Computed values

At the DD-PBE0 on HSE06 geometries level, Re substituting for Si in α-quartz SiO2 (P3_221) (charge +2, spin 1/2, about C2 symmetry, nucleus: Re with 4 O at 1.77 Å, part of the defect and with the most spin) (remark: transition-metal guests' couplings missed their lab check; the orbital term is left out, and may be large) shows an anisotropic ¹⁸⁷Re hyperfine constant b (A∥ = a + 2b) of 188 MHz.